Simulation summary

We ran HSE on interstitial H near the Si(001)/Si4O5N2 interface (0.5 Å into the amorphous Si4O5N2 from interface 1, bonded to 1 Si at charge +1, bonded to 1 Si at charge -1, Fermi level at the VBM of Si, against H2 molecules) (remark: one site in one model; a lower state of another sort isn't counted; the H stays a proton, with its electrons on the stack's own atoms; not converged with the cell's size; not checked against measurements) and found that its defect formation energy in charge state 0 is 1.02 eV. We ran r²SCAN on an O atom (bonded to 3 Ga; 3.56 Å from the defect) at an O vacancy holding two H (charge +2; as one H on metal and a hydroxyl; the missing O was bonded to 3 Ga; nearest metals Ga at 1.8 Å, Ga at 1.9 Å, Ga at 2.4 Å, Ga at 3.1 Å and Ga at 3.5 Å) in amorphous Ga2O3 (remark: such values missed their lab check; a learned potential made the glass) and found that its ¹⁷O C_Q is 5.73 MHz and its electric field gradient asymmetry parameter is 0.36. When the point defect H_i in CdTe (defect charge +1, point group C3v) is calculated with r²SCAN, the d(H–Te) at the defect (64-atom host supercell, 1 k-point) is 1.671 Å and the total magnetic moment (spin contribution) is 0 Bohr magnetons. We ran unimolecular rate theory on CCSD(T)//PBE0-D3(BJ) on gaseous BH3 (10 Pa in 100 Pa of N2) (remark: the same calculation in ωB97M-V missed its lab check on main-group rates; the vapour is mostly oligomers, which may decompose faster; faster routes may be missing) and found that its log10 of the total one-step unimolecular decomposition rate by way of monomers in s⁻¹ (100 °C) is -43.2, its log10 of the total one-step unimolecular decomposition rate by way of monomers in s⁻¹ (200 °C) is -30.6, its log10 of the total one-step unimolecular decomposition rate by way of monomers in s⁻¹ (300 °C) is -22.4 and its log10 of the total one-step unimolecular decomposition rate by way of monomers in s⁻¹ (400 °C) is -16.6. When the gas-phase reaction [BH2(SMe)]2 → 2 BH2(SMe) is calculated with a collision-limit estimate on PBE0-D3(BJ) (remark: not checked against measurements), the log10 of an upper bound on the high-pressure rate constant in s⁻¹ at 200 °C is 8.1, the log10 of an upper bound on the high-pressure rate constant in s⁻¹ at 300 °C is 10.0 and the log10 of an upper bound on the high-pressure rate constant in s⁻¹ at 400 °C is 11.3. When the reaction WOCl* → WCl* + O* on Si-terminated tetragonal WSi2(112) is calculated with r2SCAN+rVV10//rev-vdW-DF2 (remark: this method puts whole depositions too far uphill; the surface itself rearranges), the reaction energy relative to isolated adsorbed species, without coadsorbate interactions is 0.00 eV. We ran r2SCAN+rVV10 on NaCl-type AlN with 12.5% Zn and 4.17% Mo substitution on the cation sublattice (cell and ions relaxed to zero stress, single Al40Zn6Mo2N48 SQS cell) (remark: this method missed its lab check) and found that its energy relative to the wurtzite phase is 304.8 meV per formula unit. We ran r2SCAN molecular dynamics on one impact of a neutral 35 eV Ar atom on fluorinated monoclinic HfO2(-111) surface with 18.3 F atoms per nm² (incident along the normal, aimed at a point 0.1 Å from the middle of the widest gap between the top atoms, on a line that passes 1.73 Å from F 1.0 Å above the top and 1.85 Å from F 0.3 Å above the top, slab at 0 K, at the moment of the greatest force on the projectile) (remark: one trajectory, not a mean) and found that its force acting on the projectile is 84.8 eV/Å, its projectile distance to the closest hafnium atom is 1.53 Å, its height of the topmost host atom minus that of the projectile is -0.92 Å and its E_k(projectile) is 4.76 eV. When an O atom (bonded to F and 2 Al of the surface) of reacted atomic O (turned into FO (with F from the slab, on Al)) on surface-fluorinated α-Al2O3(0001) bearing 15.3 bridge-bonded F per nm² (at a coverage of 0.73/nm²) is calculated with r2SCAN ΔSCF on r2SCAN+rVV10 geometries (remark: its lab check passed, but had no case like this; other products may be lower; less sure, as electrons probably drifted into a level that the hole pulls down), the E_B(O 1s) (adsorbate-free surface E_vac = 0, calibrated to one experimental line) is 540.44 eV, the E_B(O 1s) − E_B(substrate O 1s) is 2.19 eV and the final-state contribution to the O 1s core-level shift relative to the substrate peak is 0.18 eV. We ran HSE on V_O–N complex near the a-HfO2/a-In2O3 interface (within non-crystalline In2O3, 1.3 Å from interface no. 1) (remark: one site in one model; this method missed its lab check) and found that its a_iso (14N, atom with the most spin, q = +4) is 44.0 MHz. When Ir (Fm-3m) is calculated with PBEsol on rescaled r2SCAN geometries (remark: not checked against measurements), the bulk ballistic conductance per unit area along [111] at 300 K is 1.93 ×10¹⁵ S/m². When layered perovskite Sr3Ti2O7 (Ruddlesden-Popper type) with Hf occupying 2 of the Ti sites in every 2 formula units (lowest arrangement found, stress-free, space group Cc, the ideal Ruddlesden-Popper cell's axes a ≤ b) is calculated with PBEsol on r2SCAN+rVV10 geometries (remark: this method missed its lab check), the optical dielectric constant ε_opt (E ∥ a) is 4.77, the b-axis optical permittivity is 4.77 and the optical-frequency dielectric constant for E ∥ c is 4.72.